- Pb₂ZnS₂Se in P3m1, trigonal: GGA-PBEsol mass density 7.483 g/cm^3, average nearest-neighbor distance ⟨dNN⟩ 2.776 Å, unit cell dimension a 4.003 Å, cell length c 9.962 Å, average distance from the Zn site to its 6 nearest neighbors 2.661 Å
- BN in F-43m: rev-vdW-DF2 mass density 3.479 g/cm^3, average nearest-neighbor distance ⟨dNN⟩ 1.567 Å, unit cell dimension a 3.618 Å, shortest distance between boron and a neighbouring atom 1.567 Å; vs observed: density = 3.49 g/cm³ (cubic, polycrystal, compact pressed at 2440 C, no residual graphitic BN, water immersion), a = 3.615 Å (zincblende, 298 K)
- K₄ZnHgCl₈ in Pm, monoclinic: r²SCAN mass density 2.805 g/cm^3, average nearest-neighbor distance ⟨dNN⟩ 2.602 Å, unit cell dimension a 7.157 Å, cell parameter along the b axis 7.116 Å, cell length c 8.646 Å, lattice parameter β (conventional cell) 108.3 deg
- IrCu2NiAl4 in Pmm2: GGA-PBEsol mass density 7.885 g/cm^3, average nearest-neighbor distance ⟨dNN⟩ 2.519 Å, unit cell dimension a 2.937 Å, cell parameter along the b axis 4.167 Å, cell length c 8.362 Å, average distance from the Cu site to its 14 nearest neighbors 2.723 Å